DFT results

We ran GGA-PBE on tetragonal Pd₈W (space group I4/mmm) and found that its theoretical band gap is 0.0 eV. When trigonal MoNbTi (space group P3̄m1) is calculated with r2SCAN meta-GGA, the V/N is 17 A^3/atom.